DFT results

Within ωB97M-V//ωB97X-D3(BJ), the gas-phase dissociation CrCp(OH)⁻ → CrCp⁻ + OH (remark: not checked against measurements) is found to have a dissociation energy at 0 K of 4.18 eV.
A defect pair of a La atom occupying an Al lattice site and interstitial O in α-Al2O3 [R-3c] (charge +2, spin 1, about C1 symmetry, nucleus: O with 3 Al at 1.85 to 1.95 Å and 1 La at 2.54 Å, 6.03 Å from the atom with the most spin) was studied in r²SCAN on HSE06 geometries, where its quadrupole coupling eQVzz/h of ¹⁷O equals 2.11 MHz and its net spin on the atom (in its Voronoi cell) equals 0.083 electrons.
Within r²SCAN, an Au interstitial in α-Ga2O3 [R-3c] (remark: the guest may have taken a host atom's site; this charge state isn't settled) is found to have a distance from the Au atom to its nearest neighbour, O (charge +3) of 2.08 Å.
PtI* → Pt* + I* on Pt(111) was studied in optB88-vdW//rev-vdW-DF2 (remark: the same calculation in rev-vdW-DF2 missed its lab check), where its activation barrier from the adsorbed reactant equals 0.42 eV.
The removal of one surface atom as SiI4(g) on 4H-SiC(0001) surface with every top-layer Si capped by one H, after 9.2 H per nm² are exchanged for I (0.98 nm² cell) was studied in RPBE//r²SCAN+rVV10 (remark: not checked against measurements; a rebuilt layer, which a real surface needn't reach; an upper bound; on the hexagonally stacked one of this polytype's two terraces), where its removal energy (at the easiest site found, with any ligands taken from the surface) equals -0.38 eV.
Within LAK on r²SCAN geometries, a Zn atom (bonded to 5 O; to 4 O without the defect; 3.85 Å from the defect) at an O vacancy (charge +2; the missing O was bonded to 1 In, 1 Ga and 2 Zn; nearest metals Zn at 1.5 Å, Ga at 2.3 Å, In at 2.4 Å, Ga at 3.2 Å and Zn at 3.3 Å) in low-density amorphous InGaZnO4 (5.53 g/cm³) (remark: such values missed their lab check; a learned potential made the glass; the sign means little, as η is near 1) is found to have a quadrupole coupling C_Q of ⁶⁷Zn of -14.4 MHz.
Within ωB97X-D3(BJ), the first-order saddle point on the gas-phase addition pathway from MoO2Br2 + H2S to MoO(OH)(SH)Br2 (singlet path) is found to have a magnitude of the imaginary frequency of 1539 cm-1 and a total Hirshfeld charge on the first reactant's atoms of -0.08 e.
Within r²SCAN, tetragonal Sn [I4_1/amd] (white-tin-type structure, in tension along [110], other stresses relaxed) is found to have a true tensile stress (at 1% tensile strain) of 0.74 GPa, a true tensile stress (at 2.5% tensile strain) of 1.77 GPa, a true tensile stress (at 5% tensile strain) of 3.25 GPa, a true tensile stress (at 7.5% tensile strain) of 4.35 GPa, a true tensile stress (at 10% tensile strain) of 5.07 GPa and a true tensile stress (at 12.5% tensile strain) of 5.35 GPa.
Within optB86b-vdW on r²SCAN geometries, a Sn atom occupying a Ru lattice site in cubic RuTi [Pm-3m] (rich limits set by the pure elements or spontaneous vacancies, ignoring other compounds) (remark: not checked against measurements) is found to have a solution energy (Ru-rich, Sn from bulk Sn) of 1.98 eV and a solution energy (Ti-rich, Sn from bulk Sn) of 0.45 eV.
Within ωB97M-V/SMD//B3LYP-D4, Si–Si bond scission by OH⁻ in water for the silicon model cluster SiF3–SiH2F (3 further explicit waters, etchant at 1 mol/L, associative path) (remark: this method missed its lab check) is found to have an electronic energy of the first intermediate relative to the separated reactants (adduct) of -162.5 kJ/mol, an electronic energy of the second transition state relative to the separated reactants (Si-Si breaks) of -82.3 kJ/mol, an electronic energy of the second intermediate relative to the separated reactants (with the bond broken and a new group on the center) of -92.7 kJ/mol, an electronic energy of the third transition state relative to the separated reactants (2 H transfers) of -84.7 kJ/mol and an electronic energy of the product complex relative to the separated reactants of -281.1 kJ/mol.
Within ωB97M(2) with measured sublimation enthalpies and rev-vdW-DF2's formation energy of the solid, the reaction 2 Ni(iPr-dad)2(g) + SiCl4(g) → Ni2Si(s) + 2 iPr-dad(g) + 6 C2H4(g) + 4 HCN(g) + 4 HCl(g) (iPr-dad: 1,4-diisopropyl-1,4-diazabutadiene) (remark: the same calculation in ωB97M-V missed its lab check) is found to have a reaction enthalpy at 298 K of 10.98 eV.
a Si dangling bond (backed by two Si and one O) with Sb in place of the Si near the interface of La-doped HfO2/SiO2 on Si(001) (0.4 Å into the Si from interface 4, the lower (001) face of Si against SiO2) was studied in HISS (remark: one site in one model; not checked against measurements), where its passivation reaction energy (negative if exothermic) exchanging atoms with rhombohedral Sb and Si (Fermi level at mid-gap of Si) equals -0.12 eV.
a regular Hf–O bond near the interface of orthorhombic-phase Hf0.5Zr0.5O2(100) on amorphous SiO2 (0.2 Å into the orthorhombic Hf0.5Zr0.5O2 from interface 1, total charge 0, reaction: among the atoms of Hf-O + HF, a step that breaks Zr-O, Hf-O, Hf-O, Hf-O, Si-O and F-H and forms Zr-O, Hf-O, Hf-O, Si-F and O-H) was studied in RPBE + transition-state theory with a kT/h prefactor (remark: one path at one site in one model; a more direct path may be much lower; an end point may not be fully relaxed; the path dips below its end; not checked against measurements), where its log10 of the zero-point-corrected reverse rate per second (at 125 °C) equals -8.7 and its log10 of the zero-point-corrected reverse rate per second (at 400 °C) equals 0.4.
Within harmonic transition-state theory on r²SCAN+rVV10//rev-vdW-DF2, the reaction N2H4* + F* → NH2NH* + HF* on Mo(321) precovered with 10.8 F per nm² (1.11 nm² cell) (remark: the same calculation in rev-vdW-DF2 missed its lab check on clean surfaces' barriers) is found to have a log10 of the backward rate constant in s⁻¹ (300 °C, per site at unit coverages) of 8.2.
An O atom (bonded to 1 In and 2 Ga; 3.49 Å from the defect) at an O vacancy (charge +2; the missing O was bonded to 1 In and 3 Ga; nearest metals Ga at 1.8 Å, Ga at 2.3 Å, In at 2.8 Å, Ga at 3.2 Å and Ga at 3.5 Å) in a-InGaO (In:Ga = 1:2) was studied in HSE06 on r²SCAN geometries (remark: such values missed their lab check; a learned potential made the glass), where its quadrupole coupling C_Q of ¹⁷O equals 4.38 MHz.
Within HSE06 on r²SCAN geometries, an O atom (bonded to 3 Ga; 3.60 Å from the defect) at an O vacancy (charge +2; the missing O was bonded to 4 Ga; nearest metals Ga at 2.0 Å, Ga at 2.1 Å, Ga at 2.3 Å, Ga at 2.4 Å and Ga at 3.6 Å) in a-GaZnO (Ga:Zn = 5:1) (remark: such values missed their lab check; a learned potential made the glass) is found to have a quadrupole coupling C_Q of ¹⁷O of 5.02 MHz.
ZnO (P63mc) with H on 1.39% of the O sites (5.9×10²⁰ cm⁻³) (periodic array of neutral dopants, at the undoped r2SCAN lattice, no spin-orbit coupling) was studied in LAK on r²SCAN geometries (remark: not checked against measurements), where its Fermi level above the conduction band edge (undoped host with as many electrons in rigid bands) equals 0.835 eV and its density of states at the Fermi level (undoped host with as many electrons in rigid bands) equals 1.4e+21 per eV per cm³.
cubic ZrN [Fm-3m] (in uniaxial strain normal to (111), lateral lattice held) was studied in r²SCAN, where its volume change (at 1.2% tensile strain) equals 1.2 %, its volume change (at 3% tensile strain) equals 3.0 %, its volume change (at 6% tensile strain) equals 6.0 %, its volume change (at 9% tensile strain) equals 9.0 %, its volume change (at 12% tensile strain) equals 12.0 % and its volume change (at 15% tensile strain) equals 15.0 %.
an O vacancy near the interface of HfO2 on Ge(001) (4.6 Å into the amorphous HfO2 from interface 1, the upper (001) face of Ge against HfO2, at a site bonded to 3 Hf) was studied in HISS (remark: one site in one model; shallow levels aren't counted; includes a wider rearrangement of the stack; a lower structure may be missing), where its stable charge across the gap of Ge equals 2 e.
Within HSE06 at r²SCAN's lattice, Si on In's site next to Zn on Ga's site in CuAu-I ordered InGaAs2 [P-4m2] (In and Ga in alternate (001) planes (the real alloy is mostly random), charge 0, C1 symmetry) is found to have a mean distance from Si to 4 As neighbours (for the defect's Si, 64-site cell, one k-point) of 2.413 Å.
AlAs [F-43m] (in tension along [210], other stresses relaxed) was studied in r²SCAN, where its strain energy (at 15% tensile strain) equals 144.4 meV/atom, its strain energy (at 17.5% tensile strain) equals 189.8 meV/atom, its strain energy (at 20% tensile strain) equals 238.4 meV/atom, its strain energy (at 22.5% tensile strain) equals 289.3 meV/atom, its strain energy (at 25% tensile strain) equals 341.3 meV/atom and its strain energy (at 27.5% tensile strain) equals 393.0 meV/atom.
the reaction Ru(Me-amd)2(CO)2* → Ru(Me-amd)2(CO)* + CO* on Ru(10-15) precovered with 5.9 NH per nm² (1.69 nm² cell, Me-amd: N,N'-dimethylacetamidinate) was studied in RPBE//rev-vdW-DF2 (remark: the layer rearranges into a higher form than its reference, and a lower one may exist; the search may have missed a lower arrangement of the layer; the reactant is unbound in this method, so this means little), where its activation barrier from the adsorbed reactant equals 0.35 eV.
Within HSE06, a near-interface interstitial O atom in the Al2O3-on-GaN(0001) stack (5.4 Å into the GaN from interface 2, the N face, (000-1), of GaN against Al2O3, bonded to 4 Ga at charge +2, bonded to 2 Ga + 1 N at charge 0) (remark: one site in one model; includes a wider rearrangement of the stack; the defect moves or rebonds away from this site; this method missed its lab check) is found to have a transition level above valence band of GaN (+2/+1) of 1.39 eV, a transition level below conduction band of GaN (+2/+1) of 1.82 eV, a transition level above valence band of amorphous Al2O3 (+2/+1) of 2.88 eV, a transition level below conduction band of amorphous Al2O3 (+2/+1) of 2.56 eV, a transition level above valence band of GaN (+1/0) of 1.66 eV and a transition level below conduction band of GaN (+1/0) of 1.55 eV.
A Cr atom occupying a Si lattice site in zircon (ZrSiO4) was studied in r²SCAN, where its Bader charge of the Cr atom (defect charge +2) equals 2.23 e, its Bader charge of the Cr atom (defect charge +1) equals 2.12 e, its Bader charge of the Cr atom (defect charge 0) equals 2.00 e, its Bader charge of the Cr atom (defect charge -1) equals 1.78 e and its Bader charge of the Cr atom (defect charge -2) equals 1.50 e.